formula, symmetry, functional, ħω_p [eV], rms Fermi velocity ⟨v_F²⟩^(1/2) [×10⁵ m/s], ρ0λ product [×10⁻¹⁶ Ω m²], smallest intraband plasma frequency [eV], largest principal plasma frequency [eV], product of bulk resistivity and mean free path (ρ0λ) along the optimal axis [×10⁻¹⁶ Ω m²]
Ni3Cu, R-3m, DFT-r2SCAN, 6.05, 3.86, 6.39, 5.83, 6.48, 5.45